compound & system & method & ⟨d(B–Si)⟩ (defect B, 3 neighbors, 64-site cell, 1 k-point) [Å] \\
\hline
diamond cubic Si & pair made of substitutional B and a monovacancy, defect charge 0, Cs point symmetry & HSE06 at r2SCAN's lattice & 2.041 \\